With r2SCAN+D3(BJ)-ATM, we obtain for the neutral point defect Se_S (next to 1 Hf and 2 Pt) in monoclinic HfPt₃S₂Se₆ [Cm, #8] (24 atoms per supercell, pure elements as reference) (remark: doubtful: it includes the strain energy of another functional's geometry) an E_form of 0.3 eV.

Calculations on a thin film exposing the (010) face of GeMoPt₂Si₂ (about 9 Å thick, orientation given in the ordered crystal's axes, with nickel in place of the outermost silicon) with optB88-vdW yield a work function Φ of 4.9 eV.

Calculations on a neutral Zn-on-Cd antisite in CdZn2SeTe2 [I-4m2] (30-atom cell) with TASK yield a computed largest gap near E_F of 2.116 eV and a computed gap between the highest occupied and lowest unoccupied levels of 2.116 eV.

Calculations on a (100) film of Zr3Ta2C5 (about 14 Å thick ({211} on the underlying cubic axes)) with r2SCAN meta-GGA yield a work function Φ of 4.6 eV.